Computed values

Formula; Space group; Theory; Remark; Result
orthorhombic ZnRuF7; Imma; r²SCAN+rVV10; -; net spin moment 0.00 μB per atom
monoclinic Ca2CuTaO6(010); P2_1/c; DFT-r2SCAN; -; ionization energy 6.23 eV
Li4OCl2; I4/mmm; G0W0 with the Bethe-Salpeter equation (from r²SCAN); estimated for the indirect exciton, with the direct one at 7.70 eV; theoretical G0W0+BSE optical gap 7.25 eV
tetragonal InTa2N2; I4/mmm; DFT-r2SCAN; -; net spin moment 0.00 μB per atom